DFT results

amorphous InGaZnO4 of low density (5.24 g/cm³), Ga atom (neighbours O at 1.84, 1.86 and 1.96 Å; H at 1.58 Å; nearest metal In at 2.80 Å; 1.58 Å from the defect) at an O vacancy holding two H (charge 0; as two H on metals; the missing O was bonded to 2 In and 1 Ga; nearest metals Ga at 1.8 Å, In at 2.3 Å, In at 2.4 Å, Ga at 3.2 Å and Ga at 3.4 Å) by r2SCAN ΔSCF (remark: not checked against measurements; a learned potential made the glass) -> Ga 2p chemical shift in binding energy, referenced to the average of all Ga sites in the defect-free film -0.09 eV